First-principles data

formula; symmetry; functional; remark; magnetic moment per atom [μB/atom]; lab value
NiFeNbO4F2; Pm; r2SCAN+U; -; 0.00; -
tetragonal Zr4FeCo; I422, no. 97; r2SCAN meta-GGA; -; 0.00; -
cubic ScIr3B; Pm-3m, no. 221; r2SCAN meta-GGA; -; 0.00; -
trigonal MgBe2P2; P-3m1, no. 164; HSE06 hybrid DFT; -; 0.00; -
monoclinic CaLaCrMoO6; Pc, no. 7; r2SCAN meta-GGA; -; 0.10; -
V4Pd5; I4/mmm; r2SCAN meta-GGA; -; 0.00; -
Gd3FeO6; Cmc21; r2SCAN+U; the magnetic order is undecided; 0.90; -
orthorhombic ordered Ga0.2Al0.8Sb; Imm2, no. 44; HSEsol; -; 0.00; -
orthorhombic Al2VO5; Cmcm, no. 63; r2SCAN meta-GGA; the magnetic order is undecided; 0.12; -
orthorhombic AlTi2O5; Cmcm, no. 63; r2SCAN+U; the magnetic order is undecided; 0.12; -
orthorhombic LiCaP; Pnma, no. 62; r2SCAN meta-GGA; -; 0.00; -
CsHgI3; Pmma; r2SCAN+rVV10; -; 0.00; -
cubic NaClO3; P2_13, no. 198; r2SCAN meta-GGA; -; 0.00; -
CuHg2GaSe4; I-4; r2SCAN+rVV10; -; 0.00; -
Y4Cu2AuSb8; I-42m; r2SCAN+rVV10; -; 0.00; -
orthorhombic ScMoO4; Pbcn, no. 60; r2SCAN0; the magnetic order is undecided; 0.00; -
hexagonal LiBeSb; P6_3mc, no. 186; HSE06 hybrid DFT; -; 0.00; -
Ba3CrSe5; P63/mcm; r2SCAN meta-GGA; -; 0.00; -
triclinic (C4H4N2)(C2I2); P-1, no. 2; r2SCAN+rVV10; -; 0.00; -
PrPdSb; P63/mmc; r2SCAN meta-GGA; 4f moments left out; 0.00; -
beta-Fe2O3; -; r2SCAN+U; -; 0.00; Fe2O3 (γ): saturation moment per atom 0.46 μB (0 K)
calcite-type AlBO3; -; r2SCAN meta-GGA; -; 0.00; -
1T-MnO2; -; r2SCAN+U; -; 1.00; -
Pt5CdP; P4/mmm; r2SCAN meta-GGA; -; 0.00; -